Computed values

Dy₆SbO₁₂ (space group R-3, #148) by r2SCAN (remark: 4f moments left out) => max. atomic moment 0.40 Bohr magnetons
zinc-blende cadmium(II) telluride (space group F-43m, #216), temperature: 300, grain: 50 by r2SCAN+rVV10 => phonon thermal conductivity κ_ph in the direction where it is highest, from the Boltzmann equation with r2SCAN at room temperature 5.50 W/mK, mean κ_lat at room temperature with no phonon–isotope scattering (r2SCAN phonon BTE) 5.64 W/mK, 4ph scattering rate Γ_4ph normalised by the total rate for heat-carrying modes at room temperature (BTE with r2SCAN force constants) 35.7 %, phonon mean free path at 50% cumulative lattice thermal conductivity at room temperature (BTE, r2SCAN) 156.4 nm, a-axis lattice thermal conductivity at room temperature (r2SCAN, phonon BTE) 5.50 W/mK, κ_L along b at room temperature (r2SCAN, phonon BTE) 5.50 W/mK [experiment: thermal conductivity 5.9 W/(m K) (300 K)]
CuO (space group C2/c) by r2SCAN+U => modulus of rigidity 30 GPa, elastic modulus 84 GPa
Nb₃PaO₆ (space group R-3, #148) by r2SCAN => ΔE_f -2.85 eV/atom
Th₆Rb₁₂Se₁₉ (space group P-1, #2) by r2SCAN+rVV10 => K_0 31 GPa
orthorhombic silver aluminium oxide by r2SCAN+rVV10 => crystal density 5.50 g/cm³, decomposition energy (negative if stable) 103 meV/atom, cohesive energy 5.27 eV/atom
InNaSb₂ (space group P2₁, #4) by r2SCAN+rVV10 => cell volume per atom 32.4 A^3/atom
WZnN₂ (space group P-6m2, #187), NSP calculation by HSE06 => cell volume per atom 10.6 A^3/atom
Pa₂CBi (space group R-3m, #166) by r2SCAN => cell volume per atom 21.7 A^3/atom
LaTiSbO6 (space group P312) by r2SCAN+U => modulus of rigidity 57 GPa, elastic modulus 151 GPa
AuCu3-type Sn₃Yb, (111) slab by r2SCAN => specific surface energy 0.53 J/m^2
Nb₄Ti₂Hf (space group R-3m, #166), (11-20) slab by r2SCAN => work function 4.34 eV